First-principles data

formula  symmetry  system  functional  theoretical energy gap [eV]
HfPdAgIn(110) surface  #216  film thickness 4.7 Å  r²SCAN+rVV10  0.00
VCo2B4  #71  -  HISS  0.00
K2HgTe2  C2/m  (010) surface, 10.6 Å film  HSE  2.50
PbCd2ZnSe4(010) surface  #8  film thickness 4.2 Å  HSE  3.22